crystal & space group & system & functional & remark & energy relative to the P-3m1 order with 33% unlike pairs [meV/atom] \\
\hline
Au2In6Sn & P-3m1 & P3m1 order with 33% unlike pairs & DFT-PBE & doubtful: it includes the strain energy of another functional's geometry & 4.120 \\